{"formula": "single Al-for-Mo substitution 1.2 Å deep in the Si-terminated (10-11) slab of hexagonal MoSi2", "case": "Al relaxes off the site", "xc": "rev-vdW-DF2", "remark": "this method missed its lab check on pure metals", "substitution energy of Al for Mo relative to bulk Al and bulk Mo [eV]": 1.45, "E_seg (vs. equivalent site 4.6 Å deep, negative when this site is preferred) [eV]": -1.43}
{"formula": "In substituting for one Cu atom at a depth of 2.5 Å in Cu(110)", "xc": "BEEF-vdW on rescaled rev-vdW-DF2 geometries", "remark": "the same calculation in rev-vdW-DF2 missed its lab check on pure metals", "ΔE_sub (In from InH3(g) − 3/2 H2(g), Cu to Cu(s)) [eV]": -1.61, "E_seg (vs. equivalent site 3.7 Å deep, negative when this site is preferred) [eV]": 0.03}